Formula  System  Method  Remark  Result
a-SiO2 slab with a surface OH concentration of 4.1 per nm²  reaction O-H* + O-Ti(C5Me5)(OMe)2* → (O)2Ti(C5Me5)(OMe)* + MeOH (later ligand exchange; following O-H* + Ti(C5Me5)(OMe)3 → O-Ti(C5Me5)(OMe)2* + MeOH; the grafted Ti is bonded to one O of the surface), lateral cell size 1.45 nm²  r²SCAN+rVV10  may be largely strain; one patch of a glass that a learned potential made  slab HOMO energy vs. vacuum after reaction (any gas-phase product removed) -5.72 eV; lowest unoccupied orbital energy of the slab on the vacuum scale after the step, once any gaseous product has left -2.37 eV; μ_after − μ_before for the surface in this step (per cell, outward component, without any gaseous product) 0.01 e Å
β-Si3N4(10-10) with surface group densities of 4.5 nm⁻² for NH2 and 4.5 nm⁻² for NH  etch step (*N)SiF3 + HF(g) → *NH + SiF4(g) (HF breaking the last Si-N back bond, with a neighbouring group of the surface as the proton's relay; once the site has reacted with 2 HF; the site also has a dative bond to *NH2), 1.32 nm² slab model  r²SCAN+rVV10  -  pre-reaction highest occupied energy level of the slab with respect to vacuum -4.98 eV; lowest unoccupied level of the slab relative to the vacuum level before reaction -0.89 eV; slab HOMO energy vs. vacuum after reaction, with any gas-phase product removed -4.80 eV; bottom of the slab's unoccupied states relative to vacuum at the end of the step, with any evolved gas removed -0.76 eV